Computed values

Q: What does rev-vdW-DF2 give for CH₂CH(ads) → C₂H₂(ads) + H(ads) on Al/Cu-terminated η2-CuAl(001) in the b < c < a axis setting?
A: The C-H distance in the transition state (breaking bond) is 1.55 Å, the magnitude of the transition state's imaginary frequency (rigid slab) is 1044 cm-1, the net Bader charge on the adsorbate in the transition state is -1.76 e and the zero-point correction to the forward barrier is -0.17 eV.